Calculated properties

r²SCAN predicts that La2ZnSn2 (C2/m, no. 12) has a shear modulus μ of 36.0 GPa, a modulus of elasticity of 88.4 GPa, a Poisson's coefficient ν of 0.23, a ρ of 6.75 g/cc, a bulk modulus (K) of 52.6 GPa and a universal anisotropy factor A_U of 0.82.
r²SCAN gives Mg2Ir5AlSi2 (P4/mbm) a 5d-projected electron count per Ir site in the occupied bands of 8.3, an occupied Ir 5d band center relative to the Fermi level of -3.27 eV, a 3p-projected electron count per Al site in the occupied bands of 2.3, an occupied Al 3p band center relative to the Fermi level of -4.31 eV, a 3p-projected electron count per Si site in the occupied bands of 2.9 and an occupied Si 3p band center relative to the Fermi level of -5.51 eV.
r2SCAN+rVV10 gives In(NH3)(NH2)F2 (P21/c) an average Bader charge of In of 1.95 e, an average Bader charge of N of -1.29 e, an average Bader charge of H of 0.45 e and an average Bader charge of F of -0.80 e.
r²SCAN predicts that Pt9AgIn2 (P4/mmm, no. 123) has a worst-axis ρ_0λ of 10.5 ×10⁻¹⁶ Ω m².